Calculated properties

At the PBEsol on HSE06 geometries level, a technetium-for-hafnium substitution in monoclinic HfO2 (charge -1, spin 1, about C1 symmetry, nucleus: O with 2 Hf at 2.03 to 2.10 Å and 1 Tc at 2.09 Å, 2.09 Å from the atom with the most spin) shows an isotropic ¹⁷O hyperfine coupling a of 2.27 MHz, an axial ¹⁷O hyperfine coupling b (A∥ = a + 2b) of -2.86 MHz, a quadrupole coupling eQVzz/h of ¹⁷O of -2.90 MHz and a net spin on the atom (in its Voronoi cell) of 0.049 electrons.

At the DD-PBE0 on HSE06 geometries level, a gallium-for-aluminum substitution neighboring a magnesium-for-aluminum substitution in α-Al2O3 (charge 0, spin 1/2, about C1 symmetry, nucleus: O with 3 Al at 1.86 to 1.95 Å and 1 Ga at 2.08 Å, 2.54 Å from the atom with the most spin) shows an isotropic ¹⁷O hyperfine coupling a of -8.11 MHz, an axial ¹⁷O hyperfine coupling b (A∥ = a + 2b) of -8.48 MHz, a quadrupole coupling eQVzz/h of ¹⁷O of 2.60 MHz and a net spin on the atom (in its Voronoi cell) of 0.045 electrons.